Calculated properties

alpha-Al2O3 (R-3c), Au on Al's site, net spin 2 μB at charge 0 and 1 μB at charge -1 / r2SCAN meta-GGA (remark: this method missed its lab check) / transition level above valence band (0/-1) 3.07 eV / transition level below conduction band (0/-1) 4.08 eV
Zn4SeS3 (P-43m), As on Zn's site, an ordered alloy / r²SCAN with HSE06 band edges (remark: the host's gap may be too narrow) / transition level above valence band (+1/0) 1.84 eV / transition level below conduction band (+1/0) 1.19 eV / transition level above valence band (0/-1) 2.46 eV / transition level below conduction band (0/-1) 0.57 eV
tungsten(VI) oxide (P2_1/c, no. 14), arsenic in an interstitial position (As(i)) / r²SCAN with HSE06 band edges (remark: a lower state may be missing; a charge may not be stable; an unsure finite-size correction; the host's gap is unsure) / transition level above valence band (+5/+3) 1.37 eV / transition level below conduction band (+5/+3) 1.73 eV
free-standing 2H-phase WSe2 monolayer with one Se atom replaced by SH / dielectric-dependent range-separated hybrid r²SCAN (remark: a charge is only barely stable; such values missed their lab check) / transition level above valence band (0/-1) 2.46 eV / transition level below conduction band (0/-1) 0.12 eV / transition level relative to the vacuum level (0/-1) -3.31 eV
C (Fd-3m), Na on C's site, net spin 2 μB at charge -1 and 1 μB at charge -2 / HISS (remark: the spin is unsure; this method missed its lab check) / transition level above valence band (-1/-2) 4.49 eV / transition level below conduction band (-1/-2) 1.53 eV
germanium, substitutional nitrogen neighboring substitutional gallium (N(Ge)–Ga(Ge)), lowest formation energy configuration for each q / HSE06 hybrid DFT / transition level above valence band (-1/-2) 0.69 eV / pressure coefficient of the transition level's height above the valence band (-1/-2) 31 meV/GPa / pressure coefficient of the transition level's depth below the conduction band (-1/-2) 20 meV/GPa
monoclinic gallium(III) oxide, zinc substitutional on gallium neighboring a hafnium substitutional on gallium (Zn(Ga)–Hf(Ga)), lowest formation energy configuration for each q / HSE06 hybrid DFT (remark: its two charges lie on unlike sites or axes; not checked against measurements) / transition level above valence band (+1/0) 0.60 eV / pressure coefficient of the transition level's height above the valence band (+1/0) -1 meV/GPa / pressure coefficient of the transition level's depth below the conduction band (+1/0) 47 meV/GPa
InAl3P4 (P-43m, no. 215), ruthenium in an interstitial position (Ru(i)), chemically ordered alloy / G0W0 from r²SCAN + r²SCAN relaxation energies (remark: a lower state may be missing; less sure for a partly filled d or f shell; the host's gap may be too narrow; not converged with the cell's size; not checked against measurements) / transition level above valence band (+2/+1) 0.94 eV